Calculated properties

Within PBEsol, TiRuIrAl in P4mm (+1% uniaxial strain along [110]) is found to have a volume of 14 Å³ per atom.

Within PET-OMat-S (machine-learned potential), AlIn3P4 in P-43m (+2% uniaxial strain along [110], other dimensions held) is found to have an energy relative to the unstrained cell of 3.530 meV/atom and a uniaxial stress, positive in tension of 2.245 GPa.

Within MACE-MPA-0 (machine-learned potential), LaNaTi2O6 in P4/mmm is found to have an elastic constant C44 of 86.46 GPa.

Within MACE-MPA-0 (machine-learned potential), Zr2LaNaO6 in No. 121 is found to have a volume of 14 Å³ per atom.

Within PBEsol, ZrPt2NiGe4 in Pm (-2% uniaxial strain along [010]) is found to have a longest distance from Pt to its first shell of neighbours of 3.091 Å and a mean transverse strain of 0.734 %.

Within PBEsol, KBiF4 in Cmmm (on the lattice of AgBiF4) is found to have a mean distance to the nearest neighbour of 2.256 Å and a mean distance from the K site to its 6 nearest neighbours of 2.465 Å.

ordered Ta1.5Nb0.5O5 in No. 6 (5 GPa) was studied in PBEsol, where its lattice constant a equals 3.854 Å, its lattice constant b equals 3.805 Å, its lattice constant c equals 12.88 Å, its density equals 6.997 g/cm³, its mean distance to the nearest neighbour equals 1.891 Å and its shortest distance from O to its first shell of neighbours equals 1.802 Å.

Within PET-OMat-S (machine-learned potential), Al2Ga2InP5 in No. 160 (remark: without LO-TO splitting) is found to have a top optical phonon of 444 cm⁻¹.

In3Te2S in No. 164 (-0.75% (0001) biaxial strain) was studied in MACE-MPA-0 (machine-learned potential), where its energy relative to the unstrained cell equals 0.575 meV/atom and its mean in-plane stress, positive in tension equals -0.431 GPa.

1T-tantalum disulfide (-1% axial strain in the [1-100] direction) was studied in LDA, where its density of states within about 0.2 eV of the Fermi level equals 0.461 states/eV per atom, its mean Fermi velocity equals 5.651 10⁵ m/s, its energy relative to the unstrained cell equals 0.968 meV/atom and its uniaxial stress, positive in tension equals -1.903 GPa.

Within PET-OMat-S (machine-learned potential), Ga2Co3Fe3C in No. 99 is found to have a volume of 11 Å³ per atom.

ordered Ca0.25Ba0.75O2 in No. 148 was studied in SevenNet-l3i5 (machine-learned potential), where its energy of formation equals -1.8 eV per atom.

Within r2SCAN, LaZnPO in P4/nmm (-1% biaxial strain in the (100) plane) is found to have a hole mass (harmonic mean over directions) of 0.429 m_e, an energy relative to the unstrained cell of 2.096 meV/atom and a mean in-plane stress, positive in tension of -1.794 GPa.

Within PBEsol, TiZrSr2O6 in No. 87 ([100]–[001] shear strain: +3.6%) is found to have a theoretical smallest direct gap of 2.678 eV.

In3Al3Sb3PAs2 in Cm (at 1.5 GPa) was studied in PBE (remark: doubtful: the gap is so narrow that the bands may be crossed or inverted), where its theoretical smallest direct gap equals 0.118 eV.

V2TaN3 in No. 187 was studied in rev-vdW-DF2, where its energy of formation equals -1.4 eV per atom.